Simulation summary

With r²SCAN + SOC, we obtain for Ba₂OTe [P4/nmm, No. 129] an intrinsic Seebeck coefficient along the a axis at 900 K of -739 μV K⁻¹ and a Seebeck tensor component Scc at 900 K without doping of 318 μV K⁻¹. Calculations on Mn2FeO4 [C2/c] with r²SCAN+U yield an elastic modulus c46 of 0.5 GPa. With r²SCAN, we obtain for K2ZnGe2O6 [C2221] (remark: signs depend on the cell's orientation) a NLO coefficient d14 of -0.05 pm/V. Calculations on CsRbGeBr₄ [I4mm, No. 107] with r²SCAN+rVV10 shifted to the HSE06 gap yield an absorption threshold for vertical transitions at α = 10 μm⁻¹ of 2.08 eV. Calculations on RbLuMnTe₃ [Cmcm, No. 63] with r²SCAN + SOC yield a m_orb(Mn) for M ∥ b of 0.042 μB and a manganese orbital moment m_orb for S ∥ a of 0.041 μB. With r²SCAN, we obtain for ordered Zr₀.₅Ti₀.₅Fe [P4/mmm, No. 123] a bandwidth of the spin-wave dispersion of 573 meV. With HSE06 + SOC, we obtain for Ge₃As₂Te₆ [R3m, No. 160] an intrinsic Seebeck coefficient along the a axis at 300 K of 46 μV K⁻¹, an intrinsic Seebeck coefficient along the a axis at 900 K of 16 μV K⁻¹, a Seebeck tensor component Scc at 300 K without doping of 48 μV K⁻¹, a Seebeck tensor component Scc at 600 K without doping of 52 μV K⁻¹ and a Seebeck tensor component Scc at 900 K without doping of 42 μV K⁻¹. With r²SCAN + SOC, we obtain for MnFe6P4 [P-6m2] a Mn orbital moment for magnetization along the c axis of 0.010 μB and a manganese orbital moment m_orb for S ∥ a of 0.015 μB. With r²SCAN+rVV10, we obtain for I41md NbAs(001) on Ccce AuSn4(001) (remark: the work of separation and contact potential missed their lab checks) a work of separation of 1.05 J/m² and a contact potential difference Φ(NbAs) − Φ(AuSn₄) of 0.08 eV. Calculations on HgRu(SO₄)₂ [P1̄, No. 2] with r²SCAN shifted to the HSE06 gap yield a refractive index n (λ = 589 nm) of 1.30. With r²SCAN, we obtain for Nb₂O₅ [P2₁2₁2₁, No. 19] a Nb RMS displacement per axis at 0 K of 0.035 Å and an O RMS displacement per axis at 0 K of 0.060 Å. Calculations on MgCo4As2 [P42/mnm] with r²SCAN + SOC yield a MCA constant of 0.21 MJ/m³, a magneto-crystalline anisotropy energy E_MCA of 0.031 meV per magnetic atom, a magnetocrystalline anisotropy field μ₀H_A of 0.86 T, a magnetic hardness parameter of 0.83 and an upper bound on (BH)_max of 76 kJ/m³.